Computed values

According to DFT-r2SCAN, a nanosheet of tin(II) oxide (remark: doubtful: two programs disagree under PBEsol) has a lattice constant b of 4.212 Å.

According to DFT-PBEsol, a nanosheet of stannic selenide has a mean distance to the nearest neighbour of 2.710 Å, a height between the outermost atoms of 3.177 Å, a lattice constant a of 3.803 Å and a mean distance from the Se site to its 3 nearest neighbours of 2.710 Å.

At the DFT-PBEsol level, L12 LuAl3 (+1% (001) biaxial strain) shows a volume of 18.3 Å³/atom.

According to DFT-r2SCAN, GaScBN3 in P3m1 has a calculated smallest direct gap of 2.815 eV.

At the DFT (LDA) level, theta-Al2O3 in C2/m shows a hole mass (harmonic mean over directions) of 3.897 m_e.

According to rVV10, Au5HBr4 in I4/mmm, tetragonal has a formation energy of -0.04 eV/atom.

According to DFT (LDA), In2TeSe in P-6m2 (+4.5% biaxial strain in the (0001) plane, other dimensions held) has a calculated band gap of 0.00 eV.

According to DFT-PBEsol, IrNiCu in P3m1, trigonal has a density of 14.22 g/cm³, a mean distance to the nearest neighbour of 2.505 Å, a lattice constant a of 2.618 Å, a lattice constant c of 6.189 Å and a mean distance from the Ir site to its 12 nearest neighbours of 2.605 Å.

At the PET-OMat-S+D3(BJ) (machine-learned potential) level, CdZnS2 in P3m1, trigonal (+2.4% (0001) biaxial strain) shows an energy relative to the unstrained cell of 8.273 meV/atom and a mean in-plane stress, positive in tension of 2.432 GPa.

At the SevenNet-0 (machine-learned potential) level, Ga3N2P in Imm2, orthorhombic shows a volume of 14.8 Å³/atom.

According to DFT (LDA), a nanosheet of Ge2SSe (both in-plane lattice constants changed by +2.4%) (remark: doubtful) has an electron affinity of 3.70 eV.

At the r2SCAN+rVV10 level, W2NbMoGe2Si6 in Pm (+2% biaxial strain in the (001) plane) shows a density of states within about 0.4 eV of the Fermi level of 0.223 states/eV per atom.